First-principles data

With HSE06, we obtain for the P_{i} defect in ZnO (remark: a lower state may be missing; a less sure level; may be too deep; an unsure finite-size correction; the host's gap may be too narrow; the guest may have taken a host atom's site; this method missed its lab check) an ε(5+/4+) − Ev of 1.75 eV and an Ec − ε(5+/4+) of 0.79 eV.